- CuMg₄O₅(401) surface (No. 12), O termination above CuMg₄O₃: DFT-r2SCAN outer atoms move out from slab middle (O) 0.04 Å
- shandite Ni₃Pb₂S₂(101̄1) surface, half a plane of NiPb termination above S: DFT-r2SCAN outer atoms move out from slab middle (Ni) -0.64 Å, outer atoms move out from slab middle (Pb) -0.28 Å
- C₁₁H₁₀Cl₂CuIN₂S₂(010) surface (No. 2), H termination above S, C and CHS: r2SCAN+rVV10 outer atoms move out from slab middle (H) -0.09 Å
- alpha′-FeCo(111) surface, half a plane of Fe termination above Co: DFT-r2SCAN outer atoms move out from slab middle (Fe) -0.14 Å
- chalcopyrite In₀.₅Al₀.₅As(110) surface, As termination above InAl: r2SCAN+rVV10 outer atoms move out from slab middle (As) 0.23 Å
- SiSeS(201̄) surface (No. 12), S termination above Se: r2SCAN+rVV10 outer atoms move out from slab middle (S) 0.02 Å
- Cs3BiO3 (P213), (110) surface, ending in O over CsO2: r2SCAN+rVV10 outer atoms move out from slab middle (O) -0.35 Å
- FeO (C2/c), (11-1) surface, ending in O over 2 Fe: r2SCAN+U outer atoms move out from slab middle (O) -0.18 Å
- SrRhPdBi₂(010) surface (No. 11), SrRhPdBi₂ termination above SrRhPdBi₂: r2SCAN+rVV10 outer atoms move out from slab middle (Sr) -0.19 Å, outer atoms move out from slab middle (Rh) -0.40 Å, outer atoms move out from slab middle (Pd) -0.18 Å, outer atoms move out from slab middle (Bi) 0.24 Å
- BaAl₄O₇(311̄) surface (No. 15), O (out of AlO) termination above half a plane of O, Al (out of AlO) and O: DFT-r2SCAN outer atoms move out from slab middle (O) -0.87 Å
- ZrCo2Si2 (I4/mmm), (101) surface, ending in half a plane of Zr over Co: DFT-r2SCAN outer atoms move out from slab middle (Zr) -0.31 Å
- Ba2SrZn2Ge2 (R-3m), (0001) surface, ending in Ba over ZnGe: r2SCAN+rVV10 outer atoms move out from slab middle (Ba) -0.03 Å
- Sc₄ZrO(001) surface (No. 15), half a plane of Zr termination above Sc: DFT-r2SCAN outer atoms move out from slab middle (Zr) -0.71 Å
- ordered Ba₀.₇₅Sr₀.₂₅TiO₃(100) surface (No. 107), half a plane of Ti₄O₈ termination above Ba₃SrO₄: DFT-r2SCAN outer atoms move out from slab middle (Ti) -0.07 Å
- Ca₂Ge₃O₈(311̄) surface (No. 12), 2 O termination above Ge: DFT-r2SCAN outer atoms move out from slab middle (O) -0.03 Å
- MgPd₂PtO₆(021) surface (No. 65), 2 O termination above O: DFT-r2SCAN outer atoms move out from slab middle (O) 0.05 Å
- B19 MoRh(001) surface, Rh termination above Mo: DFT-r2SCAN outer atoms move out from slab middle (Rh) -0.06 Å
- Bi2(SO4)3 (C2/c), (001) surface, ending in Bi over O: DFT-r2SCAN outer atoms move out from slab middle (Bi) -0.35 Å
- Ba₂FeO₃F(100) surface (No. 129), Ba₂FeO₃F termination above Ba₂FeO₃F: r2SCAN+U outer atoms move out from slab middle (Fe) -0.11 Å, outer atoms move out from slab middle (Ba) -0.08 Å, outer atoms move out from slab middle (F) -0.47 Å
- ordered GeSe₀.₂₅S₀.₇₅(11̄2) surface (No. 2), SeS termination above 2 S: r2SCAN+rVV10 outer atoms move out from slab middle (S) -0.08 Å, outer atoms move out from slab middle (Se) 0.10 Å
- Ti₂ZnB₂(110) surface (No. 65), half a plane of Zn termination above B: DFT-r2SCAN outer atoms move out from slab middle (Zn) -0.03 Å
- ordered Cd₀.₂₅Zn₀.₇₅O(110) surface (No. 31), CdO termination above ZnO: DFT-r2SCAN outer atoms move out from slab middle (O) -0.04 Å, outer atoms move out from slab middle (Cd) -0.10 Å
- TlAgS (Pnma), (100) surface, ending in half a plane of Tl over S: DFT-r2SCAN outer atoms move out from slab middle (Tl) -0.42 Å
- Na₃AlS₃(102̄) surface (No. 14), Na termination above Na and 2 S: DFT-r2SCAN outer atoms move out from slab middle (Na) -0.25 Å